Calculated properties

crystal	space group	system	method	remark	surface energy [J m-2]
beta-Ga2O3	C2/m	(110) surface, 6.0 Å film	PBE+D3(BJ)	doubtful: it includes the strain energy of another functional's geometry	1.34
Al2GaP2As	Imm2, #44	(010)-oriented surface, 17.6 Å film	DFT (PBE)	-	0.91
LiSbSe2	Cm, #8	(010)-oriented surface, 5.7 Å film	DFT (PBE)	-	0.09
loellingite FeAs2	-	(100)-oriented surface, 13.1 Å film	r2SCAN+rVV10	doubtful: it includes the strain energy of another functional's geometry	2.53
LuOF	R-3m, #166	(0001)-oriented surface, 6.2 Å film	SevenNet-l3i5 (machine-learned potential)	-	1.12
intermetallic Au5CuSn6	P-3m1, #164	(10-10)-oriented surface, 7.6 Å film	optB88-vdW	doubtful: it includes the strain energy of another functional's geometry	0.88
ordered Mg0.2Cd0.4Zn0.4Te	Imm2, #44	(010)-oriented surface, 8.9 Å film	DFT (PBEsol)	-	0.30
HfZrN2	Pmmn	(100) surface, 9.4 Å film	DFT (PBE)	doubtful: it includes the strain energy of another functional's geometry	2.50
ordered AlAs0.5Sb0.5	R3m, #160	(11-20)-oriented surface, 8.4 Å film	PET-OMAD-S (machine-learned potential)	-	0.61
L12 ScPd3	Pm-3m, #221	(111)-oriented surface, 9.1 Å film	WC	doubtful: it includes the strain energy of another functional's geometry	1.76
ordered MoGe0.5Si1.5	Amm2, #38	(010)-oriented surface, 6.8 Å film	PW91	doubtful: it includes the strain energy of another functional's geometry	1.98
lanthanum antimonide La2Sb	I4/mmm, #139	(100)-oriented surface, 7.0 Å film	DFT (PBE)	-	0.78
NbBSi2	R3m, #160	(11-20)-oriented surface, 4.7 Å film	PET-OMat-S (machine-learned potential)	-	1.25
Bi4Te2Se	R-3m	(11-20) surface, 4.4 Å film	DFT (PBEsol)	-	0.37
Cd3S2Se	P3m1, #156	(11-20)-oriented surface, 6.4 Å film	PET-OMat-S (machine-learned potential)	-	0.34
L11 PtPd	-	(11-20)-oriented surface, 7.0 Å film	PET-OMat-S (machine-learned potential)	-	1.74